{"formula": "Cu₂ZrIn", "sg": "#225", "xc": "r²SCAN + Boltzmann transport with electron-phonon scattering", "remark": "this method missed its lab check", "phonon-limited resistivity at 295 K [μΩ cm]": 15.5, "electron mean free path at 295 K, as ρλ over the phonon-limited resistivity [nm]": 8.44}
{"formula": "bare monoclinic-phase HfO₂ (001) substrate", "case": "O atom (in CH3O; bonded to C, and to Hf of the surface; accepting an H bond from O) of reacted MeOH (split into CH3O (on Hf) and H (on O)), adsorption density 0.95 nm⁻²", "xc": "PBEsol ΔSCF on r²SCAN+rVV10 geometries", "remark": "its lab check passed, but had no case like this; the surface is metastable, as it has a lower form; other products may be lower", "core-level O 1s binding energy (from the vacuum level of the adsorbate-free surface, calibrated to one measured line) [eV]": 537.11, "core-level O 1s binding-energy shift (relative to the substrate's own line) [eV]": 0.92}
{"formula": "pair of hydrogen atoms in a single oxygen vacancy in a-InGaZnO₄ at a low density of 5.53 g/cm³", "case": "avg. over sites", "xc": "HSE06 (relaxed in HSE06) + transition-state theory with r²SCAN prefactors", "remark": "a learned potential made the glass; not checked against measurements", "log10 of the lowest-barrier hop's rate per second (charge 0, from two H on metals to one H on metal and a hydroxyl, at 100 °C)": -7.3, "log10 of the lowest-barrier hop's rate per second (charge 0, from two H on metals to one H on metal and a hydroxyl, at 250 °C)": -1.4, "log10 of the lowest-barrier hop's rate per second (charge 0, from two H on metals to one H on metal and a hydroxyl, at 400 °C)": 1.9}
{"formula": "surface reaction cyclo[CH₂CH₂CH₂CH₂CHCH](ads) → cyclo[CH₂CH₂CH₂CHCHCH](ads) + H(ads) on Cu(111)", "xc": "r²SCAN+rVV10//rev-vdW-DF2", "remark": "the same calculation in rev-vdW-DF2 missed its lab check", "activation barrier from the adsorbed reactant [eV]": 0.93, "energy of the transition state relative to the gas-phase reactant [eV]": 0.10}
{"formula": "step in which adsorbed RuF₅ and adsorbed B react to give adsorbed RuF₄ and adsorbed BF on Ru(0001)", "xc": "optB88-vdW//rev-vdW-DF2", "remark": "this method puts whole depositions too far uphill", "reaction energy (each species adsorbed separately) [eV]": -1.76}
{"formula": "6-layer stack of BN in Ab Bc Ca Ab Bc Ca stacking", "case": "stacking listed bottom to top, anions in uppercase", "xc": "rev-vdW-DF2", "remark": "not checked against measurements", "lattice constant (fixed at the lone layer's) [Å]": 2.509, "interlayer binding energy (per interface) [meV/Å²]": 21.41, "electrostatic potential step (vacuum above minus below) [mV]": 699.8, "out-of-plane 2D polarization (positive upward) [pC/m]": 6.196}
{"formula": "a-SiO₂ in the dried state (surface concentration of free OH: 1.4/nm²) with Si sites that are strained and exposed", "case": "reaction O-H* + Ru(tmm)(CO)3 → O-Ru(CO)3(tmm·H)* (Ru(tmm)(CO)3 = tricarbonyl(trimethylenemethane)ruthenium), 1.45 nm² surface unit cell, gas-phase pressure of 10 Pa", "xc": "transition-state theory on rev-vdW-DF2//r²SCAN+rVV10", "remark": "this method missed its lab check on sticking probabilities; a lower path may exist; one patch of a glass that a learned potential made; the product can fall back, so it assumes a further step that takes 1 s; the saddle covers only part of the step; the saddle may be that of another motion; the slab has a lower form", "log10 of the net rate per site in s⁻¹, ignoring competing reactions (150 °C)": -6.4, "log10 of the net rate per site in s⁻¹, ignoring competing reactions (250 °C)": -7.8, "log10 of the net rate per site in s⁻¹, ignoring competing reactions (350 °C)": -8.8, "log10 of the net rate per site in s⁻¹, ignoring competing reactions (450 °C)": -9.4}
{"formula": "hydrogen interstitial in the subsurface region of θ-CuAl₂(001) (Al-terminated)", "case": "most favorable subsurface site in the 2.15–5 Å depth range for the most weakly adsorbed atom at a coverage of 9.6 H atoms per nm² (7 per supercell), the rest left on the surface", "xc": "RPBE on rescaled rev-vdW-DF2 geometries", "remark": "the same calculation in rev-vdW-DF2 missed its lab check on pure metals", "energy relative to H on the surface [eV]": 0.46}
{"formula": "HfO₂/SiO₂ on strained Si₀.₇₅Ge₀.₂₅(001) with the in-plane lattice constant of Si", "case": "O atom (bonded to 1 Si at 1.61 Å and 1 Sb at 1.96 Å with an angle of 151°; bonded to the added Sb; 0.1 Å into the amorphous SiO2 from the Si0.75Ge0.25/SiO2 interface at the channel's lower face) at a Si dangling bond (backed by two Ge and one O) with Sb in place of the Si (charge 0; at the Si0.75Ge0.25/SiO2 interface at the channel's lower face) in a stack", "xc": "r²SCAN ΔSCF on HSE06 geometries", "remark": "atoms' shifts narrowly missed their lab check; one small model of the interface; the alloy is an ordered stand-in", "core-level O 1s binding-energy shift (relative to the mean line inside the amorphous SiO2 on the channel's upper face without the defect) [eV]": -2.03}
{"formula": "reaction Mo(Cp)* → Mo* + (Cp)* on Mo(110) precovered with 10.7 O per nm²", "case": "surface cell area 1.12 nm²", "xc": "harmonic transition-state theory on optB88-vdW//rev-vdW-DF2", "remark": "the same calculation in rev-vdW-DF2 missed its lab check on clean surfaces' barriers; the layer rearranges into a higher form than its reference, and a lower one may exist; the layer has a lower arrangement that the search missed; the saddle has no imaginary mode on a rigid slab; DFT didn't follow the whole path", "log10 of the backward rate constant in s⁻¹ (300 °C, per site at unit coverages)": -1.8}
{"formula": "gas-phase oxidative addition Cu(hfac) + SiH4 → CuH(SiH3)(hfac)", "case": "hfac: hexafluoroacetylacetonate", "xc": "ωB97M-V//ωB97X-D3(BJ)", "remark": "this method missed its lab check on transition metals' reaction enthalpies; a species has a lower, rearranged form; a species is a high-lying triplet, not what would really form", "reaction enthalpy at 298 K [kJ/mol]": 214.8, "Gibbs energy of reaction at 100 °C and 1 bar [kJ/mol]": 254.9, "Gibbs energy of reaction at 200 °C and 1 bar [kJ/mol]": 266.1, "Gibbs energy of reaction at 300 °C and 1 bar [kJ/mol]": 277.1, "Gibbs energy of reaction at 400 °C and 1 bar [kJ/mol]": 287.9}
{"formula": "Al₂O₃-covered Si(001)", "case": "Si dangling bond (backed by three Si) (charge -1; 0.2 Å into the Si from the interface; nearest its centre are Si at 0.0 Å, Si at 2.4 Å and Si at 2.4 Å) in a stack", "xc": "PBEsol on HSE06 geometries", "remark": "atoms' shifts narrowly missed their lab check; one small model of the interface", "initial-state Si 2p binding-energy shift caused by the defect (one atom 0.0 Å from the defect's centre) [eV]": -0.95, "initial-state Si 2p binding-energy shift caused by the defect (mean over 2 atoms 2.4 Å from the defect's centre, the lower in value of 2 sorts there) [eV]": -0.46, "initial-state Si 2p binding-energy shift caused by the defect (one atom 2.4 Å from the defect's centre, the higher in value of 2 sorts there) [eV]": -0.42, "initial-state O 1s binding-energy shift caused by the defect (one atom 3.3 Å from the defect's centre) [eV]": -0.43, "initial-state Si 2p binding-energy shift caused by the defect (mean over 3 atoms 3.8 Å from the defect's centre) [eV]": -0.37, "initial-state Si 2p binding-energy shift caused by the defect (one atom 3.9 Å from the defect's centre) [eV]": -0.34}